1. MgTi₃C (magnesium titanium carbide) [Pm3̄m, cubic]: r2SCAN ΔE_f -0.42 eV per atom
2. Hf3PdAg2 [P4/mmm]: HSE06 N(E) within ~0.2 eV of E_F 0.859 states/eV per atom
3. AgZn3InS5 [P1], at 4 GPa: HSE06 calculated minimum direct band gap 2.607 eV
4. Sn5S2Se3 [R-3m]: TM (remark: doubtful: it includes the strain energy of another functional's geometry) ΔE_f -0.46 eV per atom